Calculated properties

Compound, Space group, System, Theory, Remark, Result
rock-salt TaC, "Fm-3m, #225", "In–vacancy defect pair (InTa–VTa), most stable configuration on the diffusion path", PBEsol, a rival form or path lies close; not checked against measurements, relaxation volume ΔV_rel 1.3 Å3
amorphous In-Ga-Zn-O (In:Ga:Zn = 10:1:1), -, "Ga atom (bonded to 4 O at 1.83 to 1.87 Å), defect-free quenched configuration #7", r2SCAN, such values missed their lab check; a learned potential made the glass, ⁷¹Ga NMR quadrupolar coupling parameter C_Q -10.7 MHz; ηQ 0.47
Ge(111) surface with each topmost Ge atom bonded to one H atom, -, "etch step (*Ge)SiBr3 + H2O(g) → *GeH + SiBr3(OH)(g) (H2O breaking the last Si-Ge back bond), cell area 1.25 nm²", transition-state theory on HSE06-D3(BJ)//r2SCAN+rVV10 with a ωB97M-V cluster correction, r2SCAN+rVV10 missed its lab check on barriers, log10 of the reaction rate per free site in s⁻¹ from the gas phase at 1 Torr and 25 °C -26.0; log10 of the reaction rate per free site in s⁻¹ from the gas phase at 1 Torr and 250 °C -14.1; log10 of the reaction rate per free site in s⁻¹ from the gas phase at 1 Torr and 600 °C -7.6; log10 of the rate constant in s⁻¹ for reaction from the adsorbed state at 25 °C -20.4; log10 of the rate constant in s⁻¹ for reaction from the adsorbed state at 250 °C -7.5
Si3N4/Si(001) interface, -, "N vacancy (charge +1; 3.2 Å into the amorphous Si3N4 from the interface; nearest its centre are Si at 1.5 Å, Si at 1.6 Å and N at 2.3 Å) in a stack", PBEsol on HSE06 geometries, atoms' shifts narrowly missed their lab check; one small model of the interface, defect-induced initial-state ΔEB(Si 2p) for one atom at a distance of 1.5 Å from the defect center 0.40 eV; defect-induced initial-state ΔEB(Si 2p) for one atom at a distance of 1.6 Å from the defect center 0.56 eV; defect-induced initial-state ΔEB(N 1s) for one atom at a distance of 2.3 Å from the defect center 0.80 eV; initial-state contribution to the defect-induced N 1s binding-energy shift ΔEB of an individual atom 2.4 Å from the defect center (algebraically lower of 2 distinct shifts at that distance) 0.53 eV; defect-induced N 1s XPS binding energy shift in the initial-state approximation for the one atom of the higher-valued of 2 types located 2.4 Å from the center of the defect 0.66 eV; defect-induced initial-state ΔEB(N 1s) for one atom at a distance of 2.8 Å from the defect center 0.58 eV
"fluorinated α-Al2O3(0001), with 15.3 F per nm²", -, "ligand transfer F* + AlCl2(CH3) → Cl* + AlFCl(CH3), which hands Cl to a top Al atom (originally bonded to 3 O and 3 F), 1.37 nm² cell", RPBE//r2SCAN+rVV10, not checked against measurements; a surface atom is also pulled from its site; the product has a lower form, "energy change of reaction, separated reactants to products after desorption 1.73 eV; desorption energy (E_des) of the gas-phase product 0.71 eV"
adsorbate-free Rh (111) facet, -, "Cl atom (bonded to 3 Rh of the surface; one of 2 alike) of reacted WOCl4 (split into Cl2OW (on Rh) and 2 × Cl (on Rh)), θ = 1.01 nm⁻²", RPBE ΔSCF on r2SCAN+rVV10 geometries, not checked against measurements; other products may be lower, ΔBE(Cl 2p3/2) vs. Cl bonded to W in WOCl4(g) (adsorbate-free surface work function Φ added) -2.28 eV
the gas-phase silylation Ga(CH3)3 + Si2Cl6 → Ga(SiCl3)(CH3)2 + SiCl3CH3, -, -, ωB97M-V//ωB97X-D3(BJ), -, κ_Eck at 100 °C for the highest-lying TS 1; κ_Eck at 200 °C for the highest-lying TS 1; κ_Eck at 300 °C for the highest-lying TS 1; κ_Eck at 400 °C for the highest-lying TS 1
GaN, -, "Al–B defect pair (AlGa–BGa), charge +1, Cs symmetry, local vibrational mode: the 8th highest of 10 found about its light atoms, in a phonon gap", r2SCAN, further local modes may be missing, squared amplitude of the normalised mass-weighted eigenvector on one N atom at a distance of 1.54 Å from the defect B 0.24; fraction of the mode's kinetic energy localized on the defect's B atom 0.19; fraction of the mode's kinetic energy on an N atom 1.53 Å from the defect's B (larger fraction of 2 such atoms) 0.19; fractional contribution to the mode's kinetic energy from the smaller contributor of 2 nitrogen atoms 1.53 Å from the defect's boron 0.17
"ZnS(110) (B3 structure) with a partially dissociated H2S layer (1:1 with surface Zn, one-third present as SH + H)", -, "band of the symmetric S-H stretch of hydrogen-bonded SH2 bonded to Zn (one mode per cell) at the reacting site after the step S-H* + MoO2Cl2 → S-MoO2Cl* + HCl, 1.2 nm² surface cell", r2SCAN+rVV10, the product may have lower forms; rough for a hydrogen-bonded group, anharmonic frequency (Morse estimate) 2221 cm^-1
freestanding (100)-oriented tetragonal Hf0.5Zr0.5O2 (P42/nmc) thin film with a thickness of 8 cation layers, -, "3.6 x 3.6 x 5.2 Å reference cell for hkl, interleaved Hf and Zr planes, uncovered surfaces", r2SCAN+rVV10, not checked against measurements; it may have no barrier to the lower form; only metastable; the k-mesh can miss a band edge, "electron affinity from the bulk CBM, averaged over both surfaces 2.42 eV"
HF-mediated Si–O bond scission in the SiO2 model cluster Si(OH)F2-OSiH3 in water, -, "6 extra explicit H2O, [etchant] = 1 M, associative pathway", PBE0-D3(BJ)/SMD//B3LYP-D4, "this method missed its lab check; in ωB97M-V/SMD it lies below a neighboring minimum, so is no barrier from that side", free energy of the hydrogen-transfer transition state TS2 with respect to the isolated reactants at 25 °C 30.4 kJ/mol
"monoclinic ZrO2 (P21/c) alloyed with Zn and Mo at 6.25% and 6.25% of the metal sites, respectively", -, "stress-free, Zr28Zn2Mo2O64 SQS supercell, one configuration", r2SCAN+rVV10, not checked against measurements, total energy relative to the ferroelectric orthorhombic phase (Pca21) -26.8 meV per formula unit
"SiO2(101) (α-cristobalite, 4.9 single silanols/nm²)", -, "band of the symmetric C-H stretch of CH3 bonded to N (4 modes per cell) at the reacting site after the step O-Mo(NMe2)3* → O-MoH(NMe2)2* + MeN=CH2 (earlier: Mo(NMe2)4 binds at O-H and loses NMe2 as HNMe2), 1.6 nm² surface cell", rev-vdW-DF2, the product may have lower forms, average bond length for the stretching mode 1.106 angstrom
zb ZnO with 2.08% anion substitution by S, -, "supercell of Zn48O47S, σij = 0 for all components", HSE06 on r2SCAN+rVV10 geometries, this method missed its lab check, computed electronic band gap (counting any defect levels) 2.38 eV
amorphous In-Ga-Zn-O (In:Ga:Zn = 4:1:1), -, "In atom (bonded to 6 O; 2.65 Å from the defect) at interstitial H (charge -1; as a hydroxyl; nearest metals Zn at 2.4 Å, In at 2.7 Å, In at 3.1 Å, Ga at 3.1 Å and Ga at 3.2 Å)", r2SCAN, "such values missed their lab check, which had only other elements; a learned potential made the glass; it may ionize in a larger cell; metals trap two of the electrons, and in HSE06 such forms are almost never as stable as charge +1; includes a lasting rearrangement of the glass", ¹¹⁵In quadrupolar coupling constant C_Q 144 MHz; ηQ 0.06
F-terminated bixbyite Y2O3(111) (3.1 F nm⁻²), -, "reaction Y(OCH3)* + 2 F* → Y vacancy + YF2(OCH3)(g) at a top Y atom (originally bonded to 3 O and 3 F), 1.94 nm² supercell", HSE06-D3(BJ)//r2SCAN+rVV10, not checked against measurements, E_des of the etch product 8.60 eV
Al2O3 layer on the 4H-SiC(0001) surface, -, O atom (bonded to 3 Al at 1.78 to 2.08 Å; 1.9 Å from the defect's centre; 2.5 Å into the amorphous Al2O3 from the interface at the C face (000-1) of 4H-SiC) at an O vacancy (charge +2; 2.1 Å into the amorphous Al2O3 from the interface at the C face (000-1) of 4H-SiC) in a stack, HSE06, one small model of the interface; includes a wider rearrangement of the stack, O IAO charge (ground state) -0.87 e
AlSb, -, "Sb-site S (SSb), defect charge of +1", r2SCAN, -, onsite force constant Φii of the sulfur atom along any direction 5.2 eV/Å²
a-InGaZnO4 (6.9 OH/nm²), -, "band of the antisymmetric Zn-O stretch of O bonded to two Zn and Zr (one mode per cell) at the reacting site before the step O-ZrCl3* + H2O → O-ZrCl2(OH)* + HCl (earlier: ZrCl4 binds at O-H and loses Cl as HCl), 1.2 nm² surface cell", r2SCAN+rVV10, "one small patch, and a learned potential made the glass; other bonds also changed, which the equation doesn't show", average bond length for the stretching mode 1.990 angstrom; longitudinal interatomic force constant (Cartesian IFC) of the bond 4.8 eV/Å²
amorphous In-Ga-Zn-O (In:Ga:Zn = 1:1:2), -, "O atom (bonded to 1 In, 1 Ga and 2 Zn; 2.67 Å from the defect) at interstitial H (charge -1; as H on metal; nearest metals Zn at 1.6 Å, Zn at 1.9 Å, Ga at 2.5 Å, Zn at 2.6 Å and Ga at 3.0 Å)", LAK on r2SCAN geometries, "such values missed their lab check; a learned potential made the glass; usually not the lowest form at this charge; the sign means little, as η is near 1", C_Q (e²qQ/h) of ¹⁷O -3.15 MHz
InF3(01-12), -, "reaction In(dmae)2* + F* → In vacancy + InF(dmae)2(g) (dmae = 2-dimethylaminoethoxide) at a top In atom (originally bonded to 6 F), 1.17 nm² cell", HSE06-D3(BJ)//r2SCAN+rVV10, not checked against measurements, E_des of the etch product 4.84 eV
reaction Ni(EtCp)2* → Ni(EtCp)* + (EtCp)* on Al/Ni-terminated NiAl(110) precovered with 2.4 (EtCp) per nm², -, supercell area of 1.64 nm², harmonic transition-state theory on RPBE//rev-vdW-DF2, "the layer rearranges into a higher form than its reference, and a lower one may exist; the search may have missed a lower arrangement of the layer; DFT didn't follow the whole path; the saddle is mainly another motion than the bond's breaking; may be too fast, as any rise to the separated fragments isn't counted; the reactant is unbound in this method, so this means little", log10 kf(200 °C) in s⁻¹ -29.7; log10 kf(300 °C) in s⁻¹ -22.5; log10 kf(400 °C) in s⁻¹ -17.5
lone Cu adatom at a step of Pt(100) whose edge runs along a close-packed row, -, -, transition-state theory on r2SCAN+rVV10, this method missed its lab check on barriers; the program warned about an electronic state, "hopping rate per path along the step edge, at its foot, at 25 °C 640 s⁻¹; hopping rate per path along the step edge, at its foot, at 100 °C 64000 s⁻¹; hopping rate per path along the step edge, at its foot, at 250 °C 1.2e+07 s⁻¹; hopping rate per path along the step edge, at its foot, at 400 °C 2.2e+08 s⁻¹"
HCOOH* → HCOO* + H* on Mo(321) already carrying 3.0 × 10¹⁴ (CH3)3CN/cm², -, supercell area of 1.67 nm², harmonic transition-state theory on RPBE//rev-vdW-DF2, the layer rearranges into a lower form than its reference; the layer has a lower arrangement that the search missed; counts from the reactant's rearranged layer; the search may have missed a lower arrangement of the layer, log10 kf(200 °C) in s⁻¹ 6.4; log10 kf(300 °C) in s⁻¹ 7.6; log10 kf(400 °C) in s⁻¹ 8.4
thermal ALD MoSi2 from MoCl4 + SiH2I2 (in that order) on Mo/Si-terminated tetragonal MoSi2(110), -, "doses: 10 Pa for 2 s then 100 Pa for 10 s, with 5 s purges", a mean-field microkinetic model on RPBE//rev-vdW-DF2 (worse than guessing on published processes), this model missed its lab check; some by-products' volatility is assumed; self-limited growth, net number of Mo atoms deposited per unit area per cycle at 200 °C 2.2 atoms/nm²; net number of Si atoms deposited per unit area per cycle at 200 °C 4.5 atoms/nm²
cubic SrF2(211), "Fm-3m, #225", "fluorite lattice, 15.4 Å thick slab, relaxed 1×1 supercell, fracture between layers 1.18 Å apart, Sr plus F in the outer layer on both sides, surface F atom", r2SCAN, "the clean faces are a reconstruction, which may need heat to form", outward relaxation relative to the bulk-terminated position 1.03 angstrom; lateral displacement relative to the bulk-terminated position 2.88 angstrom; net Bader charge -0.86 e; shortest F-Sr interatomic distance 2.361 angstrom
a single Cu adatom on Al(111) with Ru in a quarter of its top layer, -, -, transition-state theory on PBEsol with r2SCAN+rVV10's prefactor, "not checked against measurements; the adatom is only metastable, as it can enter the surface; a lower site may have been missed; the adatom is metastable, as it's lower once it enters or rearranges the surface; the adatom is partly embedded, or the surface buckles under it; the added element's arrangement is assumed; the prefactor is assumed, and may be tenfold off", rate per path of the adatom exchange mechanism with a surface-layer atom at 25 °C 1.6e+11 s⁻¹
V single atom on defective free-standing 1H-MoSe2 monolayer with a four-atom vacancy (1 Mo + 3 neighbouring Se) cut from the upper side, -, transition state for permeation through the layer, r2SCAN+rVV10, -, deformation energy of the sheet 0.93 eV
alpha-GeSe, Pnma, Nb on Ge's site, HSE06, a charge may not be stable, highest thermodynamically stable charge state 2 e
an O vacancy with added NH near the interface of amorphous HfO2 on monolayer WSe2, -, 2.0 Å into the amorphous HfO2 from interface 1, TASK, one site in one model; one charge is only metastable; the passivant doesn't stay bonded at the defect; the same calculation in HSE06 missed its lab check, "Et − EV (0/-1, ML WSe2) 4.17 eV; Et − EV (0/-2, ML WSe2) 1.98 eV; Et − EV (-1/-2, ML WSe2) -0.21 eV"
"Si(OSiH3)3–OH + H2O (aqueous Si–O cleavage assisted by NH3, SiO2 cluster model)", -, "3 extra explicit H2O, [etchant] = 1 M, associative pathway", ωB97M-V/SMD//B3LYP-D4, this method missed its lab check, ΔGPC relative to isolated reactants (T = 25 °C) 15.5 kJ/mol
the reactant complex of the gas-phase protolysis NiCl2 + CH3SH → Ni(CH3S)Cl + HCl, -, triplet, PBE0-D3(BJ)//ωB97X-D3(BJ), not checked against measurements, ΔH_298 with respect to the isolated reactants -98.1 kJ/mol